{"compound": "Ca3YAlTi3O12", "space_group": "P1", "system": "(11-2) surface", "method": "r2SCAN meta-GGA", "surface formation energy [J m-2]": 1.43}
{"compound": "CuNb2Br2F12", "space_group": "#2", "system": "(011) slab", "method": "r2SCAN+rVV10", "surface formation energy [J m-2]": 0.19}
{"compound": "HfTaFe6", "space_group": "#187", "system": "(0001) slab", "method": "r2SCAN meta-GGA", "surface formation energy [J m-2]": 2.26}
{"compound": "C5A3 (Ca5Al6O14)", "system": "(001) slab", "method": "r2SCAN meta-GGA", "remark": "may be polar", "surface formation energy [J m-2]": 1.46}
{"compound": "MgV2O5", "space_group": "#63", "system": "(100) slab", "method": "r2SCAN meta-GGA", "surface formation energy [J m-2]": 1.04}
{"compound": "Nb8Mn12Be3Al", "space_group": "P2/m", "system": "(111) surface", "method": "r2SCAN meta-GGA", "surface formation energy [J m-2]": 2.40}
{"compound": "HfTi2Ni9", "space_group": "#194", "system": "(10-10) slab, treated as non-magnetic", "method": "r2SCAN meta-GGA", "surface formation energy [J m-2]": 2.48}
{"compound": "Ni3GaSi2", "space_group": "P6/mmm", "system": "(30-31) surface, no spin", "method": "r2SCAN meta-GGA", "surface formation energy [J m-2]": 1.81}
{"compound": "HfSnSe3", "space_group": "#62", "system": "(101) slab", "method": "r2SCAN meta-GGA", "surface formation energy [J m-2]": 0.11}
{"compound": "V2Fe3RuBeSi", "space_group": "Pmm2", "system": "(100) surface, no spin", "method": "r2SCAN meta-GGA", "surface formation energy [J m-2]": 3.21}
{"compound": "FePt2Cu", "space_group": "#123", "system": "(100) slab", "method": "r2SCAN meta-GGA", "surface formation energy [J m-2]": 2.15}
{"compound": "SnTcO4", "space_group": "#109", "system": "(100) slab", "method": "r2SCAN meta-GGA", "surface formation energy [J m-2]": 1.32}
{"compound": "ScAsS", "space_group": "#62", "system": "(211) slab", "method": "r2SCAN meta-GGA", "surface formation energy [J m-2]": 0.64}
{"compound": "Sr2FeRuO6", "space_group": "#1", "system": "(10-1) slab", "method": "r2SCAN meta-GGA", "remark": "may be polar", "surface formation energy [J m-2]": 1.40}
{"compound": "ordered Mg0.5Cd0.5O", "space_group": "#141", "system": "(100) slab", "method": "r2SCAN meta-GGA", "surface formation energy [J m-2]": 0.81}
{"compound": "MnCoB", "space_group": "#62", "system": "(110) slab", "method": "r2SCAN meta-GGA", "surface formation energy [J m-2]": 2.70}
{"compound": "La3Mg6Sb7O28", "space_group": "P-1", "system": "(010) surface", "method": "r2SCAN meta-GGA", "remark": "may be polar", "surface formation energy [J m-2]": 1.35}
{"compound": "V2O5", "space_group": "C2/m", "system": "(20-3) surface", "method": "r2SCAN+rVV10", "remark": "perhaps lowered by a distortion", "surface formation energy [J m-2]": 0.16}
{"compound": "HfTa2W2B4C3", "space_group": "#187", "system": "(10-12) slab", "method": "DFT (PBEsol)", "surface formation energy [J m-2]": 3.46}
{"compound": "LiNiMo2N4", "space_group": "#57", "system": "(001) slab", "method": "DFT (PBEsol)", "surface formation energy [J m-2]": 2.01}
{"compound": "SmGdCrNiSi4", "space_group": "#59", "system": "(011) slab", "method": "r2SCAN meta-GGA", "surface formation energy [J m-2]": 1.50}
{"compound": "PaSc3OsPt3Sb4", "space_group": "#160", "system": "(02-21) slab", "method": "r2SCAN meta-GGA", "surface formation energy [J m-2]": 1.40}
{"compound": "Th2Se3", "space_group": "#62", "system": "(101) slab", "method": "r2SCAN meta-GGA", "surface formation energy [J m-2]": 0.60}
{"compound": "Ca2B6O11", "space_group": "P4bm", "system": "(201) surface", "method": "r2SCAN meta-GGA", "surface formation energy [J m-2]": 0.87}
{"compound": "Mn4Co", "space_group": "R-3m", "system": "(0001) surface", "method": "r2SCAN meta-GGA", "surface formation energy [J m-2]": 1.90}
{"compound": "Nb3VBe4B4", "space_group": "#187", "system": "(11-21) slab", "method": "r2SCAN meta-GGA", "surface formation energy [J m-2]": 3.53}
{"compound": "MnPdGa4", "space_group": "I4/mmm", "system": "(101) surface", "method": "r2SCAN meta-GGA", "surface formation energy [J m-2]": 1.01}
{"compound": "LiPd2Al", "space_group": "I4/mmm", "system": "(213) surface", "method": "r2SCAN meta-GGA", "surface formation energy [J m-2]": 1.38}
{"compound": "Co3MoN4", "space_group": "#215", "system": "(111) slab", "method": "r2SCAN meta-GGA", "surface formation energy [J m-2]": 1.38}
{"compound": "o-P2O5", "system": "(010) slab, alt. termination", "method": "r2SCAN+rVV10", "surface formation energy [J m-2]": 1.17}
{"compound": "Mn2NbAl", "space_group": "#225", "system": "(110) slab", "method": "r2SCAN meta-GGA", "surface formation energy [J m-2]": 1.81}
{"compound": "La2MoO6", "space_group": "#147", "system": "(11-21) slab", "method": "r2SCAN meta-GGA", "surface formation energy [J m-2]": 0.80}